Simulation summary

phenakite (beryllium silicate) by r²SCAN → density ρ 2.97 g/cm3, decomposition energy (negative if stable) -15 meV atom⁻¹, atomisation energy per atom 6.39 eV per atom; vs measured: density 3 g/cm³ (phenazite, 298 K)
Au₃Cs₄PH₂ (space group Amm2) by r2SCAN+rVV10 → density ρ 6.25 g/cm3, decomposition energy (negative if stable) 69 meV atom⁻¹, atomisation energy per atom 2.63 eV per atom
manganese oxyhydroxide (space group Pmn2₁) by r2SCAN+U → density ρ 4.29 g/cm3; vs measured: MnO(OH) (monoclinic, P21/c): density 4.3 g/cm³ (298 K)
CuCs₃O₃ (space group P6₃/m) by r2SCAN+rVV10 → density ρ 4.76 g/cm3, atomisation energy per atom 3.34 eV per atom
GaTlO₂ (space group P4₁2₁2) by r²SCAN → density ρ 7.74 g/cm3, decomposition energy (negative if stable) 27 meV atom⁻¹, atomisation energy per atom 4.19 eV per atom
WVO₄ (space group I4₁md) by r²SCAN → density ρ 7.61 g/cm3, decomposition energy (negative if stable) 24 meV atom⁻¹, atomisation energy per atom 6.42 eV per atom, density of states at the Fermi level 0.15 per eV per atom
LiRhPtGa (space group F-43m) by r²SCAN → density ρ 11.94 g/cm3, decomposition energy (negative if stable) -10 meV atom⁻¹, atomisation energy per atom 4.62 eV per atom, density of states at the Fermi level 0.27 per eV per atom
MnOHF₂ (space group Imm2) by r2SCAN+U+rVV10 → density ρ 3.70 g/cm3, decomposition energy (negative if stable) 59 meV atom⁻¹
Be₃Ni₂Zr (space group P6/mmm) by r²SCAN → density ρ 5.75 g/cm3, atomisation energy per atom 4.75 eV per atom, density of states at the Fermi level 0.759 per eV per atom
TiBa₃O₅ (space group I4cm) by r²SCAN → density ρ 5.62 g/cm3, atomisation energy per atom 5.95 eV per atom
KIn4S5 (space group C2/m) by r²SCAN → density ρ 4.27 g/cm3, decomposition energy (negative if stable) 43 meV atom⁻¹, atomisation energy per atom 3.37 eV per atom
beta-lithium metatitanate by r²SCAN → density ρ 3.46 g/cm3, decomposition energy (negative if stable) -56 meV atom⁻¹, atomisation energy per atom 5.60 eV per atom; vs measured: density 3.46 g/cm³
Li4Pd2PbGe (space group I-42d) by r²SCAN → density ρ 7.07 g/cm3, decomposition energy (negative if stable) -3 meV atom⁻¹, atomisation energy per atom 3.16 eV per atom, density of states at the Fermi level 0.32 per eV per atom
CuSi₂N₃ (space group Cmc2₁) by r²SCAN → density ρ 4.52 g/cm3, decomposition energy (negative if stable) 136 meV atom⁻¹, atomisation energy per atom 5.46 eV per atom
Rb2NaRhF6 (space group Fm-3m) by r²SCAN → density ρ 4.50 g/cm3, atomisation energy per atom 3.99 eV per atom; vs measured: density 4.42 g/cm³ (elpasolite, powder)
Th4Ni3Ir (space group P21/m), no spin by r²SCAN → density ρ 12.21 g/cm3, density of states at the Fermi level 0.799 per eV per atom
BeMg₂N₂ (space group I4/mmm) by r2SCAN+rVV10 → density ρ 2.03 g/cm3, atomisation energy per atom 4.41 eV per atom
orthorhombic indium vanadate by GGA-PBEsol → density ρ 4.68 g/cm3; vs measured: InVO4 (phase not stated): density 4.61 g/cm³ (crystalline phase)
FeKSe₂ (space group C2/c) by r²SCAN → density ρ 3.74 g/cm3, decomposition energy (negative if stable) -56 meV atom⁻¹, atomisation energy per atom 3.57 eV per atom
VCuRb₂S₄ (space group Fddd) by r2SCAN+rVV10 → density ρ 3.32 g/cm3, decomposition energy (negative if stable) 12 meV atom⁻¹, atomisation energy per atom 4.08 eV per atom
YOs3B2 (space group P6/mmm) by r²SCAN → density ρ 14.16 g/cm3, atomisation energy per atom 7.18 eV per atom, density of states at the Fermi level 0.469 per eV per atom
Rh₂GdGeSi (space group I4mm) by r²SCAN → density ρ 9.06 g/cm3, decomposition energy (negative if stable) -6 meV atom⁻¹, atomisation energy per atom 5.75 eV per atom, density of states at the Fermi level 0.28 per eV per atom
RhPtO₄ (space group I4₁md) by r²SCAN → density ρ 9.43 g/cm3, decomposition energy (negative if stable) 11 meV atom⁻¹, atomisation energy per atom 4.53 eV per atom, density of states at the Fermi level 0.37 per eV per atom
AlLiNa₂H₆ (space group P2₁/c) by GGA-PBEsol → density ρ 1.47 g/cm3; vs measured: AlLiNa2H6 (Fm-3m): density 1.405 g/cm³